## PbSnSe2 (P1), point defect Va_Sn^0 (site 1 of 3), 24-atom supercell, referenced to the pure elements
DFT-PBE results
remark: doubtful: it includes the strain energy of another functional's geometry
formation enthalpy: 0.94 eV